Computed values

formula  symmetry  system  functional  remark  result
Hf2S3Te  C2/m  -  rev-vdW-DF2  -  volume 24.1 Å³/atom
Hf3SSe5  P31m, no. 157  -  MACE-MPA-0+D3(BJ) (machine-learned potential)  -  formation energy -1.44 eV/atom
Pd4AuNiSn4  Pm, no. 6  -  r²SCAN+rVV10  doubtful  density of states within about 0.2 eV of the Fermi level 0.411 states/eV per atom
Ta2Ir5RuGe4  I4/mmm, no. 139  -  rev-vdW-DF2  -  calculated band gap 0.00 eV
AgIn2Bi  R3m, no. 160  -  r²SCAN+D4  -  density of states within about 0.2 eV of the Fermi level 0.340 states/eV per atom; mean Fermi velocity 10.48 10⁵ m/s
SiSe2  I4/mcm, no. 140  -  rev-vdW-DF2  -  hole mass (harmonic mean over directions) 1.470 m_e
USbBi  P4/nmm, no. 129  +3.6% biaxial strain in the (100) plane, other dimensions held  GGA-PBEsol  -  net magnetic moment 0.67 μB/atom
Pb4SbAsBr2  I-4m2, no. 119  +4.5% biaxial strain in the (001) plane  WC  -  calculated band gap 0.00 eV